DFT results

| Formula | Space group | Functional | N(EF) [per eV per atom] |
|---|---|---|---|
| Ge3Mn2RuSc3 | Amm2, #38 | DFT-r2SCAN | 0.54 |
| Ca2Ir2Pt | Immm, #71 | DFT-r2SCAN | 0.39 |
| Ga4Mg7Sr3 | C2/m, #12 | DFT-r2SCAN | 0.45 |
| GaNi3Rh3 | R-3, #148 | DFT-r2SCAN | 0.96 |
| Ag4SeF2 | Fdd2 | DFT-r2SCAN | 0.009 |
| La5RhTe4 | I4/mmm, #139 | r²SCAN+rVV10 | 0.56 |
| SrCuP2 | Fmm2 | DFT-r2SCAN | 0.50 |
| BaLaZn4 | P6/mmm | DFT-r2SCAN | 0.96 |
| Fe2Ge | P-3m1 | DFT-r2SCAN | 0.60 |
| 2H-niobium diselenide | - | r²SCAN+rVV10 | 0.28 |
| La2ScSi2 | P4/mbm, #127 | DFT-r2SCAN | 0.59 |
| Al2Au3Zn2 | C2/m, #12 | DFT-r2SCAN | 0.29 |